Simulation summary

| Formula | Space group | System | Method | Work function [eV] |
|---|---|---|---|---|
| RhLa | No. 221 | (110) facet | PBE | 2.85 |
| NbTaCsS₄ | No. 25 | (010) facet | r²SCAN | 0.73 |